Q: What does r²SCAN + T-matrix and Boltzmann transport give for Sn on C's site in 4H-SiC in P63mc (4H polytype, hexagonal (h) C site, charge +1, 1 unpaired electron, no free-carrier scattering, 1e20 defects/cm³, 300 K, relaxation-time approximation) (remark: this method missed its lab check on dopants that give free carriers; the defect's scattering is probably a little low; leaves out scattering by the defect's spin or reorientation; rough, as its electronic state depends on the k-points)?
A: The vibrational frequency below which modes carry 50% of the phonon heat flux is 2.4 THz and the phonon mean free path ℓ at which the normalised accumulated κ is 50% is 750 nm.

Q: What does r²SCAN + T-matrix and Boltzmann transport give for Sn replacing In in indium(III) phosphide (q = +1, defect density 1×10²⁰ cm⁻³, RTA at 300 K, without phonon-carrier scattering) (remark: this method missed its lab check on dopants that give free carriers; the defect's scattering is probably a little low)?
A: The vibrational frequency below which modes carry 50% of the phonon heat flux is 1.4 THz and the phonon mean free path ℓ at which the normalised accumulated κ is 50% is 620 nm.

Q: What does HSE06 (partly with r²SCAN force constants) + T-matrix and Boltzmann transport give for an interstitial F atom in germanium (q = -1, defect density 1×10²⁰ cm⁻³, RTA at 300 K, without phonon-carrier scattering) (remark: the same calculation in r2SCAN missed its lab check on dopants that give free carriers)?
A: The vibrational frequency below which modes carry 50% of the phonon heat flux is 1.3 THz and the phonon mean free path ℓ at which the normalised accumulated κ is 50% is 680 nm.

Q: What does HSE06 (partly with r²SCAN force constants) + T-matrix and Boltzmann transport give for N replacing Ge in zinc-blende GeSi in F-43m, #216 (ordered model, neutral, 1 unpaired electron, N relaxed off the site, 1e20 defects/cm³, 300 K, relaxation-time approximation) (remark: the same calculation in r2SCAN missed its lab check; leaves out scattering by the defect's spin or reorientation; from a small supercell, whose images affect the defect strongly; the real, disordered material conducts heat much less well)?
A: The vibrational frequency below which modes carry 50% of the phonon heat flux is 1.4 THz and the phonon mean free path ℓ at which the normalised accumulated κ is 50% is 1000 nm.

Q: What does r²SCAN + T-matrix and Boltzmann transport give for C replacing In in bixbyite indium sesquioxide in Ia-3, #206 (C2-symmetric In site, charge +1, C relaxed off the site, like an interstitial beside a vacancy, no free-carrier scattering, 1e20 defects/cm³, 300 K, relaxation-time approximation) (remark: this method missed its lab check on dopants that give free carriers; the defect's scattering is probably a little low; rough, as an atom is too loosely held to be harmonic)?
A: The vibrational frequency below which modes carry 50% of the phonon heat flux is 1.2 THz and the phonon mean free path ℓ at which the normalised accumulated κ is 50% is 160 nm.

Task: estimate the HSE06 (partly with r²SCAN force constants) + T-matrix and Boltzmann transport result for an interstitial Fe atom in α-aluminium oxide in R-3c, #167 (q = +2, defect density 1×10²⁰ cm⁻³, RTA at 300 K, without phonon-carrier scattering) (remark: the same calculation in r2SCAN missed its lab check on dopants that give free carriers; the defect's scattering is probably a little low).
Answer: vibrational frequency below which modes carry 50% of the phonon heat flux 4.0 THz and phonon mean free path ℓ at which the normalised accumulated κ is 50% 62 nm

Q: What does HSE06 (partly with r²SCAN force constants) + T-matrix and Boltzmann transport give for Fe replacing Ga in IGZO in R3m, #160 (host modeled as ordered, neutral charge state, 2S = 5, 1E20 defects/cc, temperature 300 K, relaxation-time approx.) (remark: the same calculation in r2SCAN missed its lab check; leaves out scattering by the defect's spin or reorientation; the real, disordered material conducts heat much less well)?
A: The vibrational frequency below which modes carry 50% of the phonon heat flux is 1.9 THz and the phonon mean free path ℓ at which the normalised accumulated κ is 50% is 170 nm.

Task: estimate the r²SCAN + T-matrix and Boltzmann transport result for a substitutional Re dopant in carbon in Fd-3m, #227 (q = -1, defect density 1×10²⁰ cm⁻³, RTA at 300 K, without phonon-carrier scattering) (remark: this method missed its lab check on dopants that give free carriers).
Answer: vibrational frequency below which modes carry 50% of the phonon heat flux 13 THz and phonon mean free path ℓ at which the normalised accumulated κ is 50% 130 nm

Task: estimate the r²SCAN + T-matrix and Boltzmann transport result for an interstitial H atom in boron nitride in F-43m, #216 (q = -1, defect density 1×10²⁰ cm⁻³, RTA at 300 K, without phonon-carrier scattering) (remark: this method missed its lab check on dopants that give free carriers; the defect's scattering is probably a little low).
Answer: vibrational frequency below which modes carry 50% of the phonon heat flux 6.4 THz and phonon mean free path ℓ at which the normalised accumulated κ is 50% 500 nm

Q: What does HSE06 (partly with r²SCAN force constants) + T-matrix and Boltzmann transport give for Be replacing Al in zinc-blende aluminium phosphide in F-43m, #216 (q = -1, defect density 1×10²⁰ cm⁻³, RTA at 300 K, without phonon-carrier scattering) (remark: the same calculation in r2SCAN missed its lab check on dopants that give free carriers; the defect's scattering is probably a little low)?
A: The vibrational frequency below which modes carry 50% of the phonon heat flux is 2.7 THz and the phonon mean free path ℓ at which the normalised accumulated κ is 50% is 300 nm.

Task: estimate the HSE06 (partly with r²SCAN force constants) + T-matrix and Boltzmann transport result for V_N in gallium(III) nitride (q = +1, defect density 1×10²⁰ cm⁻³, RTA at 300 K, without phonon-carrier scattering) (remark: the same calculation in r2SCAN missed its lab check on dopants that give free carriers; the defect's scattering is probably a little low; a lower structure may have been missed; this charge state may not be the stable one).
Answer: vibrational frequency below which modes carry 50% of the phonon heat flux 1.7 THz and phonon mean free path ℓ at which the normalised accumulated κ is 50% 1100 nm

Q: What does r²SCAN + T-matrix and Boltzmann transport give for V_O in β-gallia (3-fold O site (bonded to 2 tetrahedral Ga), q = +2, without phonon–carrier scattering, defect density 1e20 cm⁻³, within the RTA at 300 K) (remark: this method missed its lab check on dopants that give free carriers; the defect's scattering is probably a little low; a lower structure may have been missed; this charge state may not be the stable one)?
A: The vibrational frequency below which modes carry 50% of the phonon heat flux is 1.8 THz and the phonon mean free path ℓ at which the normalised accumulated κ is 50% is 78 nm.